Computed values

Within rev-vdW-DF2, trimethylindium on clean Co(0001) (coverage 1.19 per nm², reacted: split into InCH3 (on Co) and 2 × CH3 (on Co), 2 In-C bonds opened) is found to have a closest bonding distance of adsorbate In to surface Co of 2.52 Å.
Within rev-vdW-DF2, InCl3 adsorbate on a clean CoSi2(111) substrate ending in a Si/Co/Si trilayer (coverage 0.91 × 10¹⁴ cm⁻², molecular state) (remark: at best metastable, as a reacted form is lower in r2SCAN+rVV10) is found to have a closest bonding distance of adsorbate In to surface Co of 2.52 Å.